Computed values

According to rev-vdW-DF2, HF* → F* + H* on F-precovered Ru(0001) (11.8 F atoms/nm²) (1.02 nm² cell) (remark: this method missed its lab check on clean surfaces' barriers) has an activation barrier for the back reaction starting from separately adsorbed products of 0.61 eV and a transition-state energy referenced to the vapor-phase reactant of 1.06 eV.